First-principles data

r2SCAN+rVV10 predicts that Ca₂Bi₄O₇I₂ [Cmm2] has a density ρ of 6.89 g cm⁻³, a signed distance to the hull of all other phases (positive above) of 144 meV/atom and a cohesive energy of 4.17 eV per atom.

DFT-r2SCAN predicts that Cs₂BiInI₆ [Fm3̄m] has a density ρ of 4.51 g cm⁻³, a signed distance to the hull of all other phases (positive above) of 31 meV/atom and a cohesive energy of 2.42 eV per atom.

r2SCAN+U gives MnOF [P4₁2₁2] a density ρ of 4.62 g cm⁻³.

r2SCAN+rVV10 gives CuAsSe [Cmc2₁] a density ρ of 5.69 g cm⁻³, a signed distance to the hull of all other phases (positive above) of 69 meV/atom and a cohesive energy of 3.39 eV per atom. As measured, CuAsSe (Pbcn) has a density of 5.5 g/cm³ (single crystal, measured density).

DFT-PBE predicts that U₃Si [Fm3̄m] has a density ρ of 16.35 g cm⁻³, a signed distance to the hull of all other phases (positive above) of 213 meV/atom, a cohesive energy of 5.88 eV per atom and an electronic DOS g(E_F) of 1.59 per eV per atom. Experimentally, U3Si (I4/mcm) has a density of 15.3 g/cm³ (298 K).

DFT-PBE predicts that pyrite-type PtAs₂ (spin polarisation off) has a density ρ of 10.31 g cm⁻³ and a cohesive energy of 4.34 eV per atom. Experimentally, PtAs2 (pyrite, Pa-3) has a density of 10.58 g/cm³.

r2SCAN+U gives LiOsWO6 [P-421m] a density ρ of 8.08 g cm⁻³ and a signed distance to the hull of all other phases (positive above) of 14 meV/atom.

DFT-r2SCAN gives PaPtGe [P6₃mc] a density ρ of 13.44 g cm⁻³, a cohesive energy of 6.24 eV per atom and an electronic DOS g(E_F) of 0.308 per eV per atom.

DFT-PBE gives TaMn₂B₄ [Immm] a density ρ of 8.99 g cm⁻³, a signed distance to the hull of all other phases (positive above) of -26 meV/atom, a cohesive energy of 6.43 eV per atom and an electronic DOS g(E_F) of 0.36 per eV per atom.

DFT-r2SCAN predicts that orthorhombic InVO₄ has a density ρ of 4.69 g cm⁻³, a signed distance to the hull of all other phases (positive above) of -44 meV/atom and a cohesive energy of 5.33 eV per atom. As measured, InVO4 (phase not stated) has a density of 4.61 g/cm³ (crystalline phase).

r2SCAN+U predicts that Sr₂FeOsO₆ [P4/mmm] has a density ρ of 7.01 g cm⁻³ and a signed distance to the hull of all other phases (positive above) of 48 meV/atom.

DFT-r2SCAN predicts that Hf₂Fe₃Zn [P6₃/mmc] has a density ρ of 11.14 g cm⁻³, a signed distance to the hull of all other phases (positive above) of 59 meV/atom, a cohesive energy of 4.90 eV per atom and an electronic DOS g(E_F) of 0.53 per eV per atom.

DFT-r2SCAN predicts that FeCoIrAl [P4mm] has a density ρ of 11.08 g cm⁻³, a signed distance to the hull of all other phases (positive above) of 44 meV/atom, a cohesive energy of 5.61 eV per atom and an electronic DOS g(E_F) of 0.23 per eV per atom.

r2SCAN+rVV10 gives SrAl₂Se₄ [I4̄] a density ρ of 4.00 g cm⁻³, a signed distance to the hull of all other phases (positive above) of 58 meV/atom and a cohesive energy of 4.30 eV per atom.

r2SCAN+U predicts that Li₅Fe₃Si₂O₁₀ [P1̄] has a density ρ of 4.12 g cm⁻³.

DFT-r2SCAN gives Cs2NbHO3 [I4mm] a density ρ of 5.24 g cm⁻³ and a signed distance to the hull of all other phases (positive above) of 36 meV/atom.

DFT-r2SCAN predicts that NaGeB₃ [Pm] has a density ρ of 3.45 g cm⁻³, a signed distance to the hull of all other phases (positive above) of 29 meV/atom and a cohesive energy of 4.81 eV per atom.

r2SCAN+rVV10 gives GdCu₂I₅ [I4/m] a density ρ of 5.64 g cm⁻³, a signed distance to the hull of all other phases (positive above) of 63 meV/atom and a cohesive energy of 3.30 eV per atom.

DFT-r2SCAN gives URhPtAlSi [P4/nmm] a density ρ of 11.19 g cm⁻³, a cohesive energy of 5.98 eV per atom and an electronic DOS g(E_F) of 0.788 per eV per atom.

r2SCAN+U gives layered LiVO2 [R-3m] a density ρ of 4.17 g cm⁻³ and a signed distance to the hull of all other phases (positive above) of -46 meV/atom. In experiments on it, the density is 4.4 g/cm³.

DFT-PBE predicts that half-Heusler LiInSn has a density ρ of 5.10 g cm⁻³, a signed distance to the hull of all other phases (positive above) of 29 meV/atom, a cohesive energy of 2.56 eV per atom and an electronic DOS g(E_F) of 0.08 per eV per atom.

DFT-r2SCAN predicts that KNbF₆ [P4₂/mcm] has a density ρ of 3.05 g cm⁻³, a signed distance to the hull of all other phases (positive above) of -36 meV/atom and a cohesive energy of 4.97 eV per atom.

r2SCAN+U gives Ba₃Sr₂Fe₃O₁₂ [R3m] a density ρ of 5.86 g cm⁻³, a signed distance to the hull of all other phases (positive above) of 91 meV/atom and an electronic DOS g(E_F) of 0.27 per eV per atom.

r2SCAN+rVV10 predicts that EuSO4 [I-42m] has a density ρ of 4.93 g cm⁻³, a signed distance to the hull of all other phases (positive above) of 27 meV/atom and a cohesive energy of 5.20 eV per atom. Experimentally, EuSO4 (BaSO4 type, Pnma) has a density of 5.409 g/cm³ (X-ray diffraction).